## rhombohedral Al₂NP [R3m], at a pressure of 4 GPa
LC-ωPBE results
remark: doubtful
calculated lowest direct band-gap energy E_dir: 5.324 eV

## InGa3P2As2 [R3m]
HSE06 results
calculated lowest direct band-gap energy E_dir: 1.010 eV

## orthorhombic Zr₂N₂Te [Immm], biaxially strained by +2% in the (001) plane
PBEsol results
remark: doubtful: the gap is so narrow that the bands may be crossed or inverted
calculated lowest direct band-gap energy E_dir: 0.312 eV

## monoclinic In₂Ga₄Te₃S₃ [Cm], +6.75% shear deformation between [010] and [001]
optB88-vdW results
calculated lowest direct band-gap energy E_dir: 0.839 eV

## monoclinic C₇H₈N₄S [P2₁]
evGW@r²SCAN results
calculated lowest direct band-gap energy E_dir: 5.782 eV

## tetragonal Be₂Cd₃SSe₄ [I4̄m2], +3% (001) biaxial strain, out-of-plane dimension fixed
r2SCAN results
calculated lowest direct band-gap energy E_dir: 1.434 eV

## monoclinic TlNbO₄ [P2/c]
revTPSS results
calculated lowest direct band-gap energy E_dir: 2.479 eV

## monoclinic Sr₅B₃O₉F [Cm]
HSE06 results
calculated lowest direct band-gap energy E_dir: 5.537 eV

## orthorhombic potassium uranate (K₂UO₄) [Cmmm]
r2SCAN results
calculated lowest direct band-gap energy E_dir: 2.326 eV

## inverse spinel magnesium orthotitanate [Imma], biaxially strained by +3% in the (001) plane
B3LYP results
calculated lowest direct band-gap energy E_dir: 4.572 eV

## triclinic C₁₄H₁₄Cl₂N₂OZn [P1̄]
HSE06+D3(BJ) results
remark: doubtful: the cell isn't fully relaxed
calculated lowest direct band-gap energy E_dir: 2.792 eV
hole effective mass (harmonic mean over directions): 2.031 m_0

## triclinic Li₂HSbS₄ [P1]
B3LYP results
calculated lowest direct band-gap energy E_dir: 3.454 eV

## rhombohedral In₄Al₃P₅As₂ [R3m], [112̄0] axis strained uniaxially by +3%
HSE06 results
calculated lowest direct band-gap energy E_dir: 1.576 eV
energy difference ΔE with respect to the unstrained lattice: 6.783 meV per atom
tension-positive uniaxial stress: 2.979 GPa

## monoclinic AuCdAlTe₃ [Cm]
r²SCAN50 results
calculated lowest direct band-gap energy E_dir: 2.991 eV

## rhombohedral SrLa₂SnO₆ [R3̄], at the lattice parameters of CaLa₂SnO₆
evGW0@r²SCAN results
calculated lowest direct band-gap energy E_dir: 7.293 eV

## AgBC4N4 [P-43m], +1.6% biaxial strain in the (001) plane
HSE12 results
calculated lowest direct band-gap energy E_dir: 6.620 eV
median optical excitation energy: 10.42 eV